Computed values

* aminated monoclinic HfO2(001), with 3.8 bridging NH2 and 3.8 bridging OH per nm², recoil ejection of OH from the surface, kick along the outward normal to the group OH as a whole, which has 2 O-Hf bonds to the surface and whose O lies 1.69 Å below the highest atom, 1.06 nm² cell at 0 K, one trajectory after a recoil of 8.422 eV: r²SCAN molecular dynamics strongest force attracting the OH species back towards the surface 3.01 eV/Å, upward displacement of the OH at maximum restoring force 0.98 Å, ejection angle from the surface normal as the OH clears the surface 18 °, tangential translational energy of the OH fragment as it breaks free of the surface 0.14 eV, internal kinetic energy E_kin,int of OH on clearing the surface 0.06 eV, E_kin of the slab at the instant the ejected OH clears the surface 0.69 eV